## tetragonal MnGaAl (#131)
HSE12s results
theoretical band gap: 0.00 eV

## hexagonal NbMo3Ru4 (#187)
HSE results
theoretical band gap: 0.00 eV

## ZrPtZn (P-62m)
TASK results
theoretical band gap: 0.00 eV

## Y2FeZnC (P4/mmm)
HSE12s results
theoretical band gap: 0.00 eV